Compound, Symmetry, Method, Remark, ΔH_f [eV/atom]
B5P3As2, R3m, SCAN, -, -0.3
AuCuIn2O4, C2/m, vdW-DF, doubtful: it includes the strain energy of another functional's geometry, -1.1
PdNi6Al, P4/mmm, DFT (PBE), doubtful: it includes the strain energy of another functional's geometry, -0.2
ZrMoS8, P422, SevenNet-l3i5 (machine-learned potential), -, -0.5
ordered Hf0.8Zr0.2S0.4Se1.6, P3m1, optB86b-vdW, doubtful: it includes the strain energy of another functional's geometry, -1.4
ScY2N3, P-3m1, MS2, doubtful: it includes the strain energy of another functional's geometry, -1.9
MnFe2CoPt8, Pmm2, WC, doubtful: it includes the strain energy of another functional's geometry, -0.2
Au2GePSb, Amm2, DFT (r2SCAN), doubtful: it includes the strain energy of another functional's geometry, 0.2
Y3ScGa2N6, Pmmm, PET-MAD-S 1.6 (machine-learned potential), -, -1.3
Li6Sn5Al, P3m1, DFT (PBE), -, -0.2
Ti3Co3Ge2Si, P-6, DFT (r2SCAN), doubtful: it includes the strain energy of another functional's geometry, -0.6
LaCo2B, P6222, DFT (PBE), -, -0.2
In3GaAsSb3, Cm, PET-OMat-S (machine-learned potential), -, -0.1
GdPd3Ga2, P6/mmm, PBE+U, -, -0.7
CsBa2V3O10, P4/mmm, PBE+U, -, -2.6
LuTaO4, Pc, r²SCAN+rVV10, -, -3.6